Calculated properties

With r²SCAN with HSE06 band edges, we obtain for N vacancy in La3BO3N2 (Pnma) (site 4c at 0.24 0.25 0.3) (remark: further charges may be stable) a number of unpaired electrons (q = +3) of 0.00, a number of unpaired electrons (q = +2) of 1 and a number of unpaired electrons (q = +1) of 0.00.
With r²SCAN, we obtain for a neutral missing Ca atom in Ca2Zr7O16 (R-3, No. 148) (Ca-rich conditions) a ΔE_f of 9.79 eV.
Calculations on a substitutional Cl impurity at the O site in strontium gallate (SrGa2O4) (P21/c, No. 14) (reduced coordinates (0.15, 0.24, 0.08), position 4e) with HSE06 yield an E(+1/−1) - E_VBM of 4.30 eV and an E_CBM - E(+1/−1) of 0.64 eV.
Calculations on TbH2Br(0001) (R-3m, No. 166) (Br-terminated, with Tb beneath, from the bulk band edges) with r²SCAN+rVV10 (remark: 4f levels left out) yield a CBM depth below vacuum of 3.41 eV.
Calculations on a substitutional Ni impurity at the Cu site in LaBiCu2O2Se2 (P4mm, No. 99) with r²SCAN with HSE06 band edges yield a number of unpaired electrons (q = +1) of 2 and a number of unpaired electrons (q = 0) of 1.
With r²SCAN+rVV10, we obtain for the Lu_Nb–Nb_Lu double antisite in LuNb6Cl18 (R-3, No. 148) (charge: 0) an antisite pair formation energy (nearby sites) of 3.03 eV.
With HSE06, we obtain for a substitutional vanadium impurity at the Cd site in Cd4BeSe5 (I-4, No. 82) an E(+1/0) - E_VBM of 1.18 eV and an E_CBM - E(+1/0) of 0.79 eV.
Calculations on a substitutional F impurity at the S site in titanium disulfide (TiS2) (R-3m, No. 166) (in the growth regime where the defect forms most readily) with r²SCAN+rVV10 with HSE06 band edges yield a formation energy at the VBM for charge state +1 of 0.17 eV and a formation energy at the VBM for charge state 0 of 0.82 eV.
With HSE06, we obtain for a substitutional N impurity at the S site in AgMg2InS4 (I-42m, No. 121) an E(0/−1) - E_VBM of 0.96 eV and an E_CBM - E(0/−1) of 1.86 eV.
With r²SCAN+rVV10, we obtain for the (20-1) surface of Sc3Te4 (C2/m) (ending in Te over Sc) a surface energy per unit area of 0.40 J m-2.
With r²SCAN+rVV10, we obtain for C10H8ClMnN3O2(100) (P-1, No. 2) (terminated by 2 H, with H beneath) an atom-projected moment m of the Mn atoms closest to the surface of 4.20 μB.
With r²SCAN, we obtain for In3SeS3(211) (I-43m, No. 217) (terminated by a half layer of S, with In2S2 beneath) a WF of 4.49 eV.
With r²SCAN with HSE06 band edges, we obtain for a missing Ba atom in Ba4MgSi2N6 (Fddd, No. 70) (Wyckoff position 16g (0.12, 0.12, 0.47)) (remark: further charges may be stable) an E(−1/−2) - E_VBM of 0.71 eV and an E_CBM - E(−1/−2) of 1.85 eV.
With r²SCAN, we obtain for the Cu_Sc–Sc_Cu double antisite in delafossite copper scandium oxide (R-3m, No. 166) (charge: 0) (remark: ends as another defect, in which an exchanged atom lies far from the site that it was given) an antisite pair formation energy (nearby sites) of 4.06 eV.
With r²SCAN, we obtain for Ca5Ni15B4(10-11) (P63/mmc, No. 194) (terminated by 3 Ni, with Ca beneath and, on the other side, Ca-terminated, with CaNi and B beneath) an average surface energy of the two slab faces of 1.77 J m-2 and a mean direction-averaged surface stress (tensile positive) of 1.5 N/m.
With r²SCAN+rVV10, we obtain for Cu2PdF8 (C2/m, No. 12) a monolayer thickness excluding van der Waals radii of 2.47 Å, a layer-to-layer distance in the crystal of 3.51 Å and a min. interlayer contact length of 2.48 Å.
With r²SCAN+rVV10, we obtain for an excess electron self-trapped as a small polaron in ordered Hg0.25Cd0.75Cl2 (R-3m, No. 166) an E_ST of 0.49 eV, a trap level below the conduction band edge of 1.62 eV and a strain energy of the distorted lattice of 1.13 eV.
Calculations on Li2CuW2O8(101) (P-1, No. 2) (Li-terminated, with O and O beneath, from the bulk band edges) with HSE06 yield a CBM depth below vacuum of 3.75 eV.
Calculations on a dilute Ga solute in kagome FeSn (P6/mmm) with r²SCAN (remark: it replaces Sn) yield a solution energy at the solubility limit of 0.24 eV and a volume change of -7.7 Å³ per solute atom.
With r²SCAN, we obtain for KCdZn2(BO3)2F(10-10) (P-31c, No. 163) (terminated by Zn2F (out of Zn2B2O2F), with 2 O, B2O2 (out of Zn2B2O2F) and 2 O beneath, from the bulk band edges) a CBM depth below vacuum of 3.00 eV.
Calculations on F on O's site next to Si on In's site in bixbyite In2O3 (Ia-3) with PBE0 yield a pair binding energy (F_O (q = +1) + Si_In (q = +1) ⇌ (F_O–Si_In) (q = +2), positive if bound) of 0.21 eV.
Calculations on an excess electron self-trapped as a small polaron in BaGeOF4 (Pbcm, No. 57) with r²SCAN yield an E_ST of 1.03 eV, a trap level below the conduction band edge of 3.50 eV, a strain energy of the distorted lattice of 2.47 eV and a barrier height for site-to-site hopping of 0.50 eV.
With r²SCAN with HSE06 band edges, we obtain for H in an interstitial position in V2O3(SeO4)2 (C2/c, No. 15) a zero-phonon energy for hole capture at a centre of charge 0 of 2.44 eV, a relaxation energy for hole capture in charge state 0 of 0.38 eV, a mean energy of the phonons coupled to hole capture by a centre of charge 0 of 119 meV, a crossing-point barrier for nonradiative multiphonon hole capture by the center in charge state 0 of 2.76 eV, a vertical emission energy for radiative hole capture by the 0 state of 2.06 eV and a luminescence band width at 300 K for capture of a hole by the defect with charge 0 of 0.51 eV.
With HSE06, we obtain for ordered CdTe0.5Se0.5(10-10) (P3m1, No. 156) (CdTe-terminated, with CdSe beneath, from the bulk band edges) a VBM depth below vacuum of 5.81 eV.